Computed values

Calculations on neutral antisite Sb on the P sublattice (Sb_P) in Ti4C2SbP (space group P-6m2, hexagonal) (32-atom cell) with r²SCAN+SOC yield a density of states within about 0.4 eV of the Fermi level of 0.496 states/eV per atom.